a free-standing (011) film of 8 cation layers cut from monoclinic (P21/c) Hf0.5Zr0.5O2, Hf and Zr in alternate planes, at +3% biaxial strain, bare / LDA on r²SCAN+rVV10 geometries (remark: not checked against measurements) / surface energy σ (mean of both faces, relative to the equally strained crystal) 1.6 J m⁻² / energy with respect to strain-free monoclinic bulk (P21/c) 592.6 meV per cation / energy of the equally strained parent crystal relative to the unstrained bulk monoclinic (P21/c) phase 90.7 meV per cation / unsigned vacuum potential jump ΔV_vac between opposite faces 0.06 eV
slab model of the monoclinic ZrO2 (-111) surface (P21/c, free-standing, 8 cation layers), bare / one-shot HSE06 on r²SCAN+rVV10 orbitals and geometries (remark: not checked against measurements) / surface energy σ (mean of both faces) 1.0 J m⁻² / total energy relative to the bulk m-phase (P21/c) 180.3 meV per cation
unsupported 5-cation-layer HfO2 (101) slab cleaved from the tetragonal P42/nmc phase, indexed on a 3.6 × 3.6 × 5.2 Å cell, with 4 H2O taken up on each face per 45 Å² cell / LDA on r²SCAN+rVV10 geometries (remark: the same calculation in r2SCAN+rVV10 missed its lab check; it may have no barrier to the lower form; only metastable) / surface energy σ (mean of both faces, relative to the crystal and free H2O at 0 K) -0.8 J m⁻² / energy of adsorption on the initially bare film, per H2O (negative when energetically favoured) -1.571 eV